[PBEsol] Al2 As3 B1 in P3m1: density = 4.042 g cm⁻³, average nearest-neighbour interatomic distance = 2.267 Å, cell length a = 3.801 Å, unit cell dimension c = 9.504 Å, B-site bond length averaged over the 4 nearest neighbours = 2.233 Å
[PBEsol] Ag1 Hg2 N1 in P4/mmm: density = 8.979 g cm⁻³, average nearest-neighbour interatomic distance = 2.255 Å, cell length a = 4.774 Å, unit cell dimension c = 4.245 Å, Hg-site bond length averaged over the 2 nearest neighbours = 2.387 Å
[r²SCAN] Rb5AgTe3 in P-62m: density = 3.442 g cm⁻³, average nearest-neighbour interatomic distance = 3.252 Å, cell length a = 9.816 Å, unit cell dimension c = 5.308 Å, mean radius of the first coordination shell around the rubidium site = 3.685 Å
[PBE] Ni1 Pt1 Ru2 Si8 in R3m: density = 6.262 g cm⁻³, average nearest-neighbour interatomic distance = 2.408 Å, cell length a = 3.903 Å, unit cell dimension c = 41.05 Å, Pt-site bond length averaged over the 8 nearest neighbours = 2.506 Å
[PBEsol] Nb1 O6 Pb1 Ti2 in P4/mmm: density = 7.165 g cm⁻³, average nearest-neighbour interatomic distance = 2.069 Å, cell length a = 5.501 Å, unit cell dimension c = 3.766 Å, Nb-site bond length averaged over the 12 nearest neighbours = 2.657 Å
[PBEsol] Bi1 Fe1 in Cmcm (remark: not the ground state): density = 11.39 g cm⁻³, average nearest-neighbour interatomic distance = 2.709 Å, cell length a = 3.847 Å, lattice constant b = 7.428 Å, unit cell dimension c = 5.407 Å, Bi-site bond length averaged over the 6 nearest neighbours = 2.715 Å
[PBEsol] Nb1 P2 Ta1 in Cm: density = 8.963 g cm⁻³, average nearest-neighbour interatomic distance = 2.521 Å, cell length a = 11.40 Å, lattice constant b = 6.639 Å, unit cell dimension c = 8.702 Å, conventional unit cell angle β = 130.9 degrees
[PBEsol] B2 AlPd in Pm-3m: density = 7.834 g cm⁻³, average nearest-neighbour interatomic distance = 2.638 Å, cell length a = 3.047 Å, Al-site bond length averaged over the 8 nearest neighbours = 2.638 Å; vs lab value: density 7.812 g/cm³ (cubic, phase stable above 1128 K, X-ray), a = 3.03 Å (B2, phase stable above 700 C)